Simulation summary

compound, system, functional, remark, outward E_kin of H₂O after escape (estimate for 2.644 eV recoil) [eV]
"hydroxylated monoclinic HfO2(-111), with 2.3 terminal OH, 2.3 bridging OH and 2.3 H2O per nm²", "recoil ejection of H2O from the surface, kick along the outward normal to the group H2O as a whole, which has 1 O-Hf bond to the surface and whose O lies 0.25 Å below the highest atom, 1.31 nm² cell at 0 K", r²SCAN molecular dynamics, not checked against measurements, 1.09